First-principles data

When ZrIrB in P-62m is calculated with DFT (r2SCAN), the E_form is -0.88 eV atom⁻¹.
We ran DFT (r2SCAN) on NaEu2Cl6 in P-3 and found that its E_form is -2.52 eV atom⁻¹.
When (N₂S₃)(AsF₆)₂ in P1, No. 1 is calculated with r²SCAN+D4, the E_form is -1.60 eV atom⁻¹.
When (H3O)2Ca(SO4)2 in P-1 is calculated with r²SCAN+D3, the E_form is -1.55 eV atom⁻¹.